Computed values

the third transition state in the aqueous cleavage of the Si-P bond of SiF3-PH2 (a cluster model of phosphorus-doped silicon) by water (3 further explicit waters, in pure water, associative path; at this point: 2 H transfers) was studied in B3LYP-D4/C-PCM, where its length of the Si–P bond to the leaving group equals 2.290 Å and its magnitude of the imaginary vibrational frequency equals 1088 cm^-1.